Computed values

hexagonal AlPdGa in P-6m2; DFT-PBEsol; resistivity times mean free path, ρλ (in the basal plane): 11.69 10⁻¹⁶ Ω m²; resistivity times mean free path, ρλ (along c): 12.13 10⁻¹⁶ Ω m²
rhombohedral Sc2Rh3Ge in R-3m; DFT-PBEsol; resistivity times mean free path, ρλ (in the basal plane): 20.04 10⁻¹⁶ Ω m²; resistivity times mean free path, ρλ (along c): 5.918 10⁻¹⁶ Ω m²; Poisson's ratio (Hill average): 0.323; longitudinal speed of sound in a polycrystal: 5.701 km/s; transverse speed of sound in a polycrystal: 2.917 km/s; elastic Debye temperature: 387.1 K
tetragonal BaMgCu in P4/nmm; DFT-PBEsol; resistivity times mean free path, ρλ (in the basal plane): 12.47 10⁻¹⁶ Ω m²; resistivity times mean free path, ρλ (along c): 20.99 10⁻¹⁶ Ω m²; Poisson's ratio (Hill average): 0.261; longitudinal speed of sound in a polycrystal: 2.760 km/s; transverse speed of sound in a polycrystal: 1.571 km/s; elastic Debye temperature: 170.6 K
IrCu in R-3m; DFT-r2SCAN; resistivity times mean free path, ρλ (in the basal plane): 5.096 10⁻¹⁶ Ω m²; resistivity times mean free path, ρλ (along c): 6.020 10⁻¹⁶ Ω m²
trigonal Sc3GeTe2 in P-3m1; DFT-PBEsol; resistivity times mean free path, ρλ (in the basal plane): 19.86 10⁻¹⁶ Ω m²; resistivity times mean free path, ρλ (along c): 20.57 10⁻¹⁶ Ω m²; Poisson's ratio (Hill average): 0.255; longitudinal speed of sound in a polycrystal: 4.786 km/s; transverse speed of sound in a polycrystal: 2.745 km/s; elastic Debye temperature: 318.6 K
NbIrCo2 in P4/mmm; DFT-r2SCAN; resistivity times mean free path, ρλ (in the basal plane): 11.76 10⁻¹⁶ Ω m²; resistivity times mean free path, ρλ (along c): 9.642 10⁻¹⁶ Ω m²
hexagonal NbAs (niobium arsenide) in P-6m2; DFT (LDA); resistivity times mean free path, ρλ (in the basal plane): 62.05 10⁻¹⁶ Ω m²; resistivity times mean free path, ρλ (along c): 34.90 10⁻¹⁶ Ω m²
trigonal Pt2Rh in P-3m1; DFT-r2SCAN; resistivity times mean free path, ρλ (in the basal plane): 3.640 10⁻¹⁶ Ω m²; resistivity times mean free path, ρλ (along c): 3.944 10⁻¹⁶ Ω m²
face-centered cubic silver, (111)-plane biaxial strain: -1.5%; optB88-vdW; resistivity times mean free path, ρλ (in the basal plane): 8.511 10⁻¹⁶ Ω m²; resistivity times mean free path, ρλ (along c): 8.760 10⁻¹⁶ Ω m²; mean in-plane stress, positive in tension: -3.124 GPa
Ta2RhPd in P4/mmm; DFT-r2SCAN; resistivity times mean free path, ρλ (in the basal plane): 6.951 10⁻¹⁶ Ω m²; resistivity times mean free path, ρλ (along c): 8.043 10⁻¹⁶ Ω m²
tetragonal Y2LuInO in P4/mmm; DFT-PBEsol; resistivity times mean free path, ρλ (in the basal plane): 13.70 10⁻¹⁶ Ω m²; resistivity times mean free path, ρλ (along c): 15.78 10⁻¹⁶ Ω m²; Poisson's ratio (Hill average): 0.253; longitudinal speed of sound in a polycrystal: 4.550 km/s; transverse speed of sound in a polycrystal: 2.618 km/s; elastic Debye temperature: 316.0 K
PdTe in P42/mmc; DFT-PBEsol; resistivity times mean free path, ρλ (in the basal plane): 51.02 10⁻¹⁶ Ω m²; resistivity times mean free path, ρλ (along c): 39.69 10⁻¹⁶ Ω m²
AgY2Sc in P4/mmm; DFT-r2SCAN; resistivity times mean free path, ρλ (in the basal plane): 11.41 10⁻¹⁶ Ω m²; resistivity times mean free path, ρλ (along c): 19.08 10⁻¹⁶ Ω m²
tetragonal ordered Hf0.5Zr1.5Cu in P4mm; DFT-PBEsol; resistivity times mean free path, ρλ (in the basal plane): 14.19 10⁻¹⁶ Ω m²; resistivity times mean free path, ρλ (along c): 24.25 10⁻¹⁶ Ω m²; Poisson's ratio (Hill average): 0.315; longitudinal speed of sound in a polycrystal: 4.691 km/s; transverse speed of sound in a polycrystal: 2.438 km/s; elastic Debye temperature: 306.9 K
tetragonal TaAgZn2 in P4mm; DFT-r2SCAN; resistivity times mean free path, ρλ (in the basal plane): 11.35 10⁻¹⁶ Ω m²; resistivity times mean free path, ρλ (along c): 21.12 10⁻¹⁶ Ω m²
tetragonal Ti4NiZn in P4/mmm; DFT-PBEsol; resistivity times mean free path, ρλ (in the basal plane): 11.32 10⁻¹⁶ Ω m²; resistivity times mean free path, ρλ (along c): 24.96 10⁻¹⁶ Ω m²; Poisson's ratio (Hill average): 0.322; longitudinal speed of sound in a polycrystal: 5.984 km/s; transverse speed of sound in a polycrystal: 3.068 km/s; elastic Debye temperature: 415.8 K
tetragonal In (indium) in I4/mmm, uniaxial strain ∥ [001]: +1%; DFT-r2SCAN; resistivity times mean free path, ρλ (in the basal plane): 7.728 10⁻¹⁶ Ω m²; resistivity times mean free path, ρλ (along c): 6.903 10⁻¹⁶ Ω m²
tetragonal HfZrSn in I4mm, keeping the HfNbSn lattice; DFT-r2SCAN; resistivity times mean free path, ρλ (in the basal plane): 41.34 10⁻¹⁶ Ω m²; resistivity times mean free path, ρλ (along c): 19.90 10⁻¹⁶ Ω m²
tetragonal MoPdZn2 in P4/mmm, keeping the NbPdZn2 lattice; DFT-r2SCAN; resistivity times mean free path, ρλ (in the basal plane): 8.751 10⁻¹⁶ Ω m²; resistivity times mean free path, ρλ (along c): 15.56 10⁻¹⁶ Ω m²
MoPtNi2 in I-4m2; r²SCAN+rVV10; resistivity times mean free path, ρλ (in the basal plane): 7.783 10⁻¹⁶ Ω m²; resistivity times mean free path, ρλ (along c): 22.36 10⁻¹⁶ Ω m²
tetragonal ScZrO in P4/nmm; DFT-PBEsol; resistivity times mean free path, ρλ (in the basal plane): 12.99 10⁻¹⁶ Ω m²; resistivity times mean free path, ρλ (along c): 9.504 10⁻¹⁶ Ω m²; Poisson's ratio (Hill average): 0.279; longitudinal speed of sound in a polycrystal: 6.373 km/s; transverse speed of sound in a polycrystal: 3.529 km/s; elastic Debye temperature: 477.0 K
WTaPd4 in P4/mmm; DFT-PBEsol; resistivity times mean free path, ρλ (in the basal plane): 6.499 10⁻¹⁶ Ω m²; resistivity times mean free path, ρλ (along c): 12.01 10⁻¹⁶ Ω m²; Poisson's ratio (Hill average): 0.330; longitudinal speed of sound in a polycrystal: 4.822 km/s; transverse speed of sound in a polycrystal: 2.431 km/s; elastic Debye temperature: 328.5 K
tetragonal Ti4RuPd in P4/mmm; DFT-PBEsol; resistivity times mean free path, ρλ (in the basal plane): 10.74 10⁻¹⁶ Ω m²; resistivity times mean free path, ρλ (along c): 16.05 10⁻¹⁶ Ω m²; Poisson's ratio (Hill average): 0.292; longitudinal speed of sound in a polycrystal: 6.134 km/s; transverse speed of sound in a polycrystal: 3.327 km/s; elastic Debye temperature: 447.1 K
tetragonal PdAu2Zn in P4mm; DFT-r2SCAN; resistivity times mean free path, ρλ (in the basal plane): 10.42 10⁻¹⁶ Ω m²; resistivity times mean free path, ρλ (along c): 9.996 10⁻¹⁶ Ω m²
tetragonal Zr4AlSn in I422; DFT-PBEsol; resistivity times mean free path, ρλ (in the basal plane): 15.54 10⁻¹⁶ Ω m²; resistivity times mean free path, ρλ (along c): 15.88 10⁻¹⁶ Ω m²; Poisson's ratio (Hill average): 0.258; longitudinal speed of sound in a polycrystal: 5.417 km/s; transverse speed of sound in a polycrystal: 3.094 km/s; elastic Debye temperature: 369.4 K
tetragonal CaTiNbIr2 in I-4m2; DFT-PBEsol; resistivity times mean free path, ρλ (in the basal plane): 18.61 10⁻¹⁶ Ω m²; resistivity times mean free path, ρλ (along c): 15.68 10⁻¹⁶ Ω m²; Poisson's ratio (Hill average): 0.358; longitudinal speed of sound in a polycrystal: 4.732 km/s; transverse speed of sound in a polycrystal: 2.226 km/s; elastic Debye temperature: 276.5 K
tetragonal TaPd2Zn in P4/mmm; DFT-PBEsol; resistivity times mean free path, ρλ (in the basal plane): 8.973 10⁻¹⁶ Ω m²; resistivity times mean free path, ρλ (along c): 10.66 10⁻¹⁶ Ω m²; Poisson's ratio (Hill average): 0.317; longitudinal speed of sound in a polycrystal: 4.833 km/s; transverse speed of sound in a polycrystal: 2.502 km/s; elastic Debye temperature: 340.1 K
trigonal Mg2LaAs2 in P-3m1; DFT-PBEsol; resistivity times mean free path, ρλ (in the basal plane): 15.91 10⁻¹⁶ Ω m²; resistivity times mean free path, ρλ (along c): 258.9 10⁻¹⁶ Ω m²; Poisson's ratio (Hill average): 0.253; longitudinal speed of sound in a polycrystal: 4.975 km/s; transverse speed of sound in a polycrystal: 2.860 km/s; elastic Debye temperature: 329.8 K
tetragonal TaPd in P4/nmm; DFT-PBEsol; resistivity times mean free path, ρλ (in the basal plane): 9.697 10⁻¹⁶ Ω m²; resistivity times mean free path, ρλ (along c): 18.29 10⁻¹⁶ Ω m²
tetragonal MoRuCu in I4mm, keeping the TaRuCu lattice; DFT-PBEsol; resistivity times mean free path, ρλ (in the basal plane): 9.980 10⁻¹⁶ Ω m²; resistivity times mean free path, ρλ (along c): 12.88 10⁻¹⁶ Ω m²
La2Pd2SiAs in P-6m2; DFT-PBEsol; resistivity times mean free path, ρλ (in the basal plane): 18.16 10⁻¹⁶ Ω m²; resistivity times mean free path, ρλ (along c): 37.60 10⁻¹⁶ Ω m²; Poisson's ratio (Hill average): 0.340; longitudinal speed of sound in a polycrystal: 4.446 km/s; transverse speed of sound in a polycrystal: 2.192 km/s; elastic Debye temperature: 262.4 K
BaRuRhP2 in I-4m2; DFT-PBEsol; resistivity times mean free path, ρλ (in the basal plane): 16.65 10⁻¹⁶ Ω m²; resistivity times mean free path, ρλ (along c): 33.15 10⁻¹⁶ Ω m²; Poisson's ratio (Hill average): 0.264; longitudinal speed of sound in a polycrystal: 5.041 km/s; transverse speed of sound in a polycrystal: 2.856 km/s; elastic Debye temperature: 352.5 K